Simulation summary

compound; symmetry; theory; result; measured
PbGe4Se5; R3m, rhombohedral; r2SCAN+rVV10; "density 6.18 g/cm³; energy above competing phases 67 meV/atom; cohesive energy 3.55 eV/atom"; -
BaCaCu2P2; P-3m1; DFT (r2SCAN); "density 4.91 g/cm³; energy above competing phases 5 meV/atom; cohesive energy 4.05 eV/atom; states at Fermi level 0.15 per eV per atom"; -
MoAlSi; P3212, trigonal; DFT (r2SCAN); "density 5.90 g/cm³; energy above competing phases 16 meV/atom; cohesive energy 5.03 eV/atom; states at Fermi level 0.54 per eV per atom"; -
lithium aluminum bromide (LiAlBr4); Cmcm, orthorhombic; rev-vdW-DF2; density 3.55 g/cm³; -
pyrochlore tungstic oxide; -; r2SCAN+rVV10; "density 5.75 g/cm³; energy above competing phases 71 meV/atom; cohesive energy 6.50 eV/atom"; WO3 (P21/c): density = 7.29 g/cm³ (298 K), cohesive energy = 2439.8 kJ/mol, or 6.3217 eV per atom (enthalpy of atomisation at 298.15 K)
SrVO2(PO4); C2; DFT (r2SCAN); "density 3.68 g/cm³; cohesive energy 5.75 eV/atom"; -
Li2CuAlSi2; P-4m2, tetragonal; DFT (r2SCAN); "density 2.78 g/cm³; energy above competing phases 175 meV/atom; cohesive energy 3.39 eV/atom; states at Fermi level 0.31 per eV per atom"; -
CsNa2As; Pmmn, orthorhombic; r2SCAN+rVV10; "density 3.18 g/cm³; cohesive energy 2.04 eV/atom"; -
KNa2PS4; Pmn21, orthorhombic; r2SCAN+rVV10; "density 2.11 g/cm³; cohesive energy 3.45 eV/atom"; -
half-Heusler TaCoSb; -; DFT (r2SCAN); "density 11.54 g/cm³; cohesive energy 5.16 eV/atom; states at Fermi level 0.95 per eV per atom"; -
RbWPN4; P63, hexagonal; DFT (r2SCAN); "density 4.93 g/cm³; energy above competing phases -25 meV/atom; cohesive energy 5.14 eV/atom"; -
Ca2MgPd2; C2/m, monoclinic; DFT (r2SCAN); "density 4.48 g/cm³; cohesive energy 3.28 eV/atom; states at Fermi level 0.45 per eV per atom"; -
rubidium tin bromide (RbSnBr3); R3c, rhombohedral; r2SCAN+rVV10; "density 4.01 g/cm³; energy above competing phases 37 meV/atom; cohesive energy 3.05 eV/atom"; -
K3Re2P4; Cm, monoclinic; r2SCAN+rVV10; "density 3.97 g/cm³; energy above competing phases 31 meV/atom; cohesive energy 4.11 eV/atom; states at Fermi level 0.10 per eV per atom"; -
delafossite CuInO2; R-3m; r2SCAN+rVV10; "density 6.45 g/cm³; energy above competing phases 35 meV/atom; cohesive energy 4.48 eV/atom"; -
Zr2Pt; I4/mcm, tetragonal; DFT (r2SCAN); "density 10.29 g/cm³; cohesive energy 6.51 eV/atom; states at Fermi level 0.987 per eV per atom"; -